Computed values

## cyclic CH2CH2CH2CH2CH adsorbed on the Si-terminated HfSi(210) surface (lattice parameters b < c < a)
r²SCAN+rVV10//rev-vdW-DF2 results
remark: the same calculation in rev-vdW-DF2 missed its lab check
ΔE_form (ref. CH4(g) and H2(g)): 4.03 eV

## amorphous SiO2 surface at a coverage of 4.1 OH per nm², C atom (in C4H11O2Si; bonded to 2 H and 2 C) of the adsorbed product of the step O-Si(nPr)(OMe)2* + H2O → O-Si(nPr)(OH)(OMe)* + MeOH (earlier: Si(nPr)(OMe)3 binds at O-H and loses OMe as MeOH), at a coverage of 0.69/nm²
PBEsol ΔSCF on r²SCAN+rVV10 geometries results
remark: not checked against measurements; one small patch, and a learned potential made the glass; the surface is metastable, as it has a lower form; the product may have lower forms
core-level C 1s binding-energy shift (relative to C bonded to 2 H and 2 C in gaseous Si(nPr)(OMe)3): -0.59 eV

## gas-phase dissociative ionization e⁻ + MeNO2 → CH2NO2⁺ (rearranged) + H + 2 e⁻, parent molecule: nitromethane
CCSD(T)//ωB97X-D3(BJ) results
thermodynamic threshold energy at 0 K: 13.50 eV

## m-HfO2(-111) with surface chlorine in both bridging (6.9 nm⁻²) and terminal (2.3 nm⁻²) positions, HfCl4 adsorbed, 1.31 nm² supercell
transition-state theory on optB88-vdW//r²SCAN+rVV10 results
remark: not checked against measurements; includes the strain of a crowded layer
Arrhenius activation energy of molecular desorption at 250 °C: 0.50 eV
log10 k_des (k_des in s⁻¹) for desorption of the intact molecule at 150 °C: 10.3
log10 k_des (k_des in s⁻¹) for desorption of the intact molecule at 250 °C: 11.5
log10 k_des (k_des in s⁻¹) for desorption of the intact molecule at 350 °C: 12.3
log10 k_des (k_des in s⁻¹) for desorption of the intact molecule at 450 °C: 12.8

## beta-Si3N4 (space group #176), O-vacancy pair (O_i–V_Si), charge +3, spin 1/2, about C1 symmetry, nucleus: Si with 4 N at 1.71 to 1.77 Å, 2.68 Å from the atom with the most spin
PBEsol on HSE06 geometries results
remark: the isotropic part lacks core polarization
²⁹Si isotropic hyperfine coupling constant: -38.1 MHz
b(²⁹Si) (A∥ = a + 2b): -3.63 MHz

## gas-phase dissociation HfMeCl3 → HfCl3 + CH3
r²SCAN-D4//ωB97X-D3(BJ) results
remark: not checked against measurements
BDE(0 K): 3.20 eV

## BN (space group #216), vacancy on the B sublattice (V_B), charge -1, spin 1, about Cs symmetry, nucleus: B with 4 N at 1.52 to 1.59 Å, 1.52 Å from the atom with the most spin, mean of 4 alike
HSE06 results
e²qQ/h for ¹¹B: 0.44 MHz
EFG asymmetry (Vxx − Vyy)/Vzz: 0.77
integrated spin magnetization in the atom's Voronoi volume: -0.005 electrons
integrated s spin density inside the atomic PAW sphere: -0.004 electrons
p-orbital spin population in the atom's PAW sphere: -0.011 electrons

## gas-phase dissociation BMeEt⁻ → BMe + C2H5⁻
ωB97M-V//ωB97X-D3(BJ) results
remark: not checked against measurements
0 K dissociation energy: 3.37 eV